Calculated properties

Formula  Space group  Method  Calculated energy band gap [eV]
hexagonal SrNi6Ge4  P-6m2  r²SCAN  0.00
Ba2LuSbO6  Fm-3m  r²SCAN  4.33
orthorhombic TaMoB2  Amm2  r²SCAN  0.00
tetragonal Ca4OF6  P4_2/nmc  r²SCAN  5.39
ternary skutterudite Ge3Ir2Se3  R-3  HSE  1.40
ZnScGaO4  R3m  DD-RSH-CAM with spin-orbit coupling  5.64
ZrNbRh6  Fm-3m  r²SCAN  0.00
CsI2F  P4/mmm  HSE  2.12
orthorhombic Li2FeSiS4  Pmn2_1  HSE  3.47
monoclinic TaNb2C3  C2/m  r²SCAN  0.00
tetragonal BiGa2S4  P4/nnc  r2SCANh  3.39
tetragonal Ba2AmZrO6  P4/mmm  HSE  2.51
CaPdIn  Pnma  r2SCAN+rVV10  0.00
orthorhombic Sc3SiS2  Immm  r²SCAN  0.00
triclinic gadolinium pyrogermanate  P1  r²SCAN  4.07
ε-vanadyl phosphate  Cc  DD-r2SCANH  4.18